| Crystal | Method | Remark | Dissociation energy D_0 [eV] |
|---|---|---|---|
| FeF(CO)3⁻(g) → Fe(CO)3(g) + F⁻(g) | ωB97M-V//ωB97X-D3(BJ) | not checked against measurements; spin-contaminated | 3.40 |
| GeHF⁺ → GeH⁺ + F (gas phase) | ωB97M-V//ωB97X-D3(BJ) | not checked against measurements | 3.22 |
| gas-phase dissociation HfCpCl2⁻ → HfCpCl⁻ + Cl | ωB97M-V//ωB97X-D3(BJ) | not checked against measurements; a ground state's spin is unsure | 5.28 |
| gas-phase dissociation AlH(nBu)⁺ → AlH⁺ + nBu | ωB97M-V//ωB97X-D3(BJ) | not checked against measurements | 4.05 |
| NH2 elimination from gaseous ZrCl2(NH2)2⁺ yielding ZrCl2(NH2)⁺ | ωB97M-V//ωB97X-D3(BJ) | not checked against measurements | 2.19 |
| gas-phase dissociation BCl2(StBu)⁻ → BCl(StBu)⁻ + Cl | ωB97M-V//ωB97X-D3(BJ) | not checked against measurements | 4.11 |
| gas-phase dissociation SH(OEt)⁻ → SH + OEt⁻ | ωB97M-V//ωB97X-D3(BJ) | not checked against measurements | 1.21 |
| bond cleavage in isolated AsH(NH2)⁻ giving AsH⁻ + NH2 | ωB97M-V//ωB97X-D3(BJ) | not checked against measurements | 2.49 |